compound, symmetry, system, theory, remark, result
aqueous reaction [MoO₃(OH)]⁻ + C₇H₆O₃ → [MoO₂(C₇H₄O₃)(OH)(H₂O)]⁻, -, "ligand, in any protonation state: salicylate", ωB97M-V/SMD//B3LYP-D4 with 12 explicit outer waters plus a DLPNO-CCSD(T) correction found without them, "not checked against measurements, and ωB97M-V/SMD's mean absolute error on binding constants is 2.5 log units", base-10 logarithm of the equilibrium constant at 25 °C 1.3
N substituting for O near the interface of Al₂O₃ on Al₀.₂₅Ga₀.₇₅N(0001), -, "2.9 Å inside the a-Al₂O₃ layer, measured from interface 2 with the N-face (0001̄) of Al₀.₂₅Ga₀.₇₅N, site bonded to 3 Al atoms", HISS, one site in one model; not converged with the cell's size; its depth differs with its charge; the same calculation in HSE06 missed its lab check, effective correlation energy U_eff at charge state +1 -1.89 eV
cubic In₂O₃, -, "V_In–Hf_In, charge -1, spin 1/2, on the In site with 6 O at a mean 2.18 Å and the In site with 6 O at a mean 2.19 Å, about C1 symmetry, nucleus: In with 6 O at 2.10 to 2.27 Å, 2.22 Å from the atom with the most spin", DD-PBE0 on HSE06 geometries, this charge is never the stable one, Voronoi atomic spin population ρ -0.006 electrons
reaction Sc(N(CH3)2)3* → Sc(CH3NCH2)(N(CH3)2)2* + H* on Al/Sc-terminated Al3Sc(111) precovered with 6.9 CH3 per nm², -, A = 2.03 nm², optB88-vdW//rev-vdW-DF2, the same calculation in rev-vdW-DF2 missed its lab check on clean surfaces' barriers, "ETS − EIS, with the adsorbed reactant as initial state 1.32 eV; ETS relative to the gas-phase reactant -0.17 eV"
"ZrO₂ in the monoclinic P21/c structure, Mg content 3.12% of cation sites, oxygen-vacancy content 1.56% compensating and 1.56% uncompensated, per oxygen site", -, "0 GPa, Zr₃₁MgO₆₂ quasirandom supercell, single configuration", r²SCAN+rVV10, not checked against measurements, energy referenced to the polar Pca21 structure -27.2 meV per formula unit
NZr, "Fm3̄m, #225", "under uniaxial compression along [110], all other stress components relaxed", r²SCAN, -, stiffness of the softest long-wavelength acoustic mode at 14% compressive strain 67.3 GPa; stiffness of the softest long-wavelength acoustic mode at 20% compressive strain 4.1 GPa
amorphous InGaZnO4 with 6.9 OH per nm², -, "band of the O-H stretch of hydrogen-bonded OH bonded to In and Zn (one mode per cell) at the reacting site after the step O-H* + O-AlMe2* → (O)2AlMe* + CH4 (earlier: AlMe3 monomer binds at O-H and loses Me as CH4), 1.2 nm² cell", GGA-PBEsol, "not checked against measurements; one small patch, and a learned potential made the glass; another conformer than in r2SCAN+rVV10; the product may have lower forms; rough, from few k-points", "integrated IR absorption intensity per cell, summed over both in-plane polarisations 790 km/mol"
WS2, -, "recoiling S atom, 2H polytype, bonded to 3 W, 150-atom cell at 0 K, at r2SCAN+rVV10's lattice, kicked about 3° off [000-1], 128° from pointing at a bonded neighbour, on a line that passes 0.2 Å from the W atom 4.7 Å ahead, one trajectory after a recoil of 9.09 eV", r²SCAN molecular dynamics, -, potential energy relative to the perfect crystal at 445.59 fs 7.28 eV; potential energy relative to the perfect crystal at 663.22 fs 7.59 eV
cleavage of the Sn–O bond by H₃PO₄ in water for the Sn(OH)₃-OSn(OH)₃ cluster model of SnO₂, -, "2 additional explicit water molecules, 1 M etchant, pathway in which the metal first binds the incoming group", B3LYP-D4/C-PCM, "this method missed its lab check; rough, as its top isn't a saddle; the metal has fewer neighbors than in many solids, so may react far more easily than its film; the metal may hold too few waters; ωB97M-V's barriers on metals are below measured ones; forms with a further bridge, which can be much lower, were left out", Gibbs free energy at 25 °C of the upper point relative to the lower point (points taken from the ωB97M-V barrier) 45.9 kJ mol⁻¹
reaction SiI₃CH₃* → CH₃* + SiI₃* on Si/Ti-terminated C54-TiSi₂(131) (axes a < b < c), -, -, RPBE//rev-vdW-DF2, "it probably has a faster way to split; only an estimate, as no saddle converged", ETS relative to the gas-phase reactant -0.26 eV
β-Si3N4(0001) with 6.0 NH2 and 6.0 NH per nm², -, "band of the twist of NH2 bonded to Hf and Si (mixed with the rock of NH2 bonded to Hf and Si; the lower in wavenumber of 2 such; one mode per cell) at the reacting site after the step N-H* + N-HfCl3* → (N)2HfCl2* + HCl (earlier: HfCl4 binds at N-H and loses Cl as HCl), 1.5 nm² cell", r²SCAN+rVV10, such values missed their lab check in r2SCAN+rVV10; the product may have lower forms, ω_harm 861 cm⁻¹; harmonic band position after H → D exchange 700 cm⁻¹
As₂GaIn, -, "knocked-on indium atom, CuAu-ordered ZB, knock-on atom with 4 As neighbours, 144-atom box at 0 K, recoil direction [0.59 -0.24 1], 47° off the nearest bond, undeflected path passing 1.1 Å from the As atom 4.7 Å ahead", r²SCAN molecular dynamics, -, maximum displacement of the primary knock-on atom after a recoil of 6.91 eV 2.55 angstrom; maximum displacement of the primary knock-on atom after a recoil of 8.29 eV 2.80 angstrom; maximum displacement of the primary knock-on atom after a recoil of 9.95 eV 3.18 angstrom; maximum displacement of the primary knock-on atom after a recoil of 11.9 eV 3.71 angstrom; maximum displacement of the primary knock-on atom after a recoil of 13.1 eV 4.57 angstrom; maximum displacement of the primary knock-on atom after a recoil of 14.3 eV 5.45 angstrom
layered hexagonal (held flat) Al₀.₇₅Sc₀.₂₅N with P on 4.17% of the anion sites, -, "0 GPa, Al₃₆Sc₁₂P₂N₄₆ quasirandom supercell, single configuration", r²SCAN+rVV10, not checked against measurements, energy relative to the wurtzite phase 187.7 meV per formula unit
H-covered Si(111), -, "reaction GeH3(g) + H* → GeH4(g) (abstraction by a radical) at a surface Si atom, surface supercell of 1.15 nm²", HSE06-D3(BJ)//r²SCAN+rVV10, r2SCAN+rVV10 missed its lab check on barriers; a barrierless path may exist, Ea (relative to the adsorbed state) 0.10 eV; apparent activation energy (TS relative to the separated reactants) -0.22 eV; ΔE‡_rev (adsorbed products) 0.32 eV; overall energy barrier including desorption (largest rise from any state to a later one) 0.25 eV
non-crystalline In-Ga oxide of metal composition In:Ga = 1:5, -, "Ga atom (bonded to 5 O; 2.61 Å from the defect) at interstitial H (charge -1; as a hydroxyl; nearest metals Ga at 2.6 Å, Ga at 2.7 Å, Ga at 2.8 Å, Ga at 2.9 Å and Ga at 3.0 Å)", r²SCAN, "not checked against measurements; a learned potential made the glass; metals trap two of the electrons, and in HSE06 such forms are almost never as stable as charge +1; includes a lasting rearrangement of the glass; without the cell's charged background, about 0.2 eV higher per unit of positive charge; with the core hole its sign may differ", "initial-state Ga 1s core-level shift (CLS) from the mean Ga binding energy in the defect-free film -0.17 eV; initial-state contribution to the Ga 1s binding energy shift, referenced to the same atom with no defect present -0.10 eV"
non-crystalline Ga-Zn oxide of metal composition Ga:Zn = 1:2, -, "O atom (bonded to 2 Ga and 2 Zn; 2.93 Å from the defect) at an O vacancy holding two H (charge 0; as two H on metals; the missing O was bonded to 2 Ga and 1 Zn; nearest metals Zn at 1.7 Å, Ga at 2.3 Å, Ga at 2.3 Å, Zn at 3.4 Å and Ga at 3.4 Å)", LAK on r²SCAN geometries, such values missed their lab check; a learned potential made the glass, NQCC C_Q for ¹⁷O -1.38 MHz